Calculated properties

The (1 1 0) face of O8SrV3 (C2/m) (14.0 Å film) was studied in HISS, where its net spin moment equals 0.1 Bohr magnetons per atom.
Within DFT (r2SCAN), Zn substituting for B in SrB2PtO6 (R-3) (1 in 8) is found to have a net μ_spin per cell of 1 μ_B and a maximum site-projected spin moment of 0.167 μ_B.
A K-for-Sr substitution (K(Sr)) (next to 4 Rh and 4 Si) in GeRh2SiSr2 (P4mm) (1 in 8) was studied in DFT (PBEsol), where its density of states within about 0.4 eV of the Fermi energy equals 0.530 states/eV per atom.
The (0 1 0) face of PbSSeSn (P21/m) (4.2 Å film) was studied in hybrid DFT (HSE06), where its calculated VBM–CBM gap equals 2.0 eV.
Within DFT (PBEsol), the (1 1 0) face of Pt5ScZn4 (P4/mmm) (4.1 Å film) is found to have a surface energy of 1.7 J/m2.
Mg2P4SiSn (I-4) was studied in r2SCAN+D3(BJ), where its calculated widest gap in the density of states around EF equals 1.945 eV and its calculated ε(lowest unoccupied) − ε(highest occupied) equals 1.945 eV.
A neutral Pt-site vacancy (V(Pt)) (next to 7 Al and 1 Ni) in Al7CuNiPt3 (Amm2) (24-atom cell, from the pure elements) was studied in DFT (r2SCAN), where its formation enthalpy equals 3.8 eV.
A Rh-for-Fe substitution (Rh(Fe)) in epsilon-iron monosilicide (1 in 32) was studied in r2SCAN+rVV10, where its calculated ε(lowest unoccupied) − ε(highest occupied) equals 0.000 eV.
Within PET-OMAD-S (machine-learned potential), AgBa4Ca (P4/mmm) is found to have a bulk modulus B0 of 12 GPa.
Sr2Pd3AuGa4 (P-4m2) was studied in hybrid DFT (HSE06), where its density of states within about 0.4 eV of the Fermi energy equals 0.423 states/eV per atom.
A Sb-for-Ge substitution (Sb(Ge)) in potassium trichlorogermanate (P21/m) (1 in 6) was studied in hybrid DFT (HSE06), where its calculated widest gap in the density of states around EF equals 1.680 eV, its calculated ε(lowest unoccupied) − ε(highest occupied) equals 1.511 eV, its net μ_spin per cell equals 1 μ_B and its maximum site-projected spin moment equals 0.265 μ_B.
Within MGGAC, a Nb-for-Mg substitution (Nb(Mg)) in rock-salt magnesium monoxide (6.25% Nb) is found to have a net μ_spin per cell of 3.001 μ_B and a maximum site-projected spin moment of 2.128 μ_B.
Within DFT (r2SCAN), Fe2CuCo2Pt4 (C2/m) is found to have a theoretical density of 14.76 g/cm^3, an average nearest-neighbor distance ⟨dNN⟩ of 2.580 Å, an a-axis length of 8.382 Å, a lattice parameter b of 3.835 Å, a c of 7.890 Å and a cell angle beta (conventional cell) of 107.8 °.
Within DFT-LDA, an atomically thin sheet of AsCoO4 (C2/m) (2 layers) is found to have an electron effective mass m* of 0.83 m0.
A Ta-for-Ag substitution (Ta(Ag)) in silver thioaluminate (P3m1) (1 in 9) was studied in DFT (r2SCAN), where its net μ_spin per cell equals 3.933 μ_B and its maximum site-projected spin moment equals 1.504 μ_B.
GeNi6Ti (P4/mmm) was studied in HISS, where its density of states within about 0.4 eV of the Fermi energy equals 0.223 states/eV per atom.